Simulation summary

ordered Al0.5In0.5N (11-20) surface (No. 166), 6.1 Å film by rVV10 -> workfunction 4.75 eV